Calculated properties

compound, space group, system, functional, VBM depth below vacuum [eV]
CdGaPS, R3m, (11-20) surface, r2SCAN, 5.76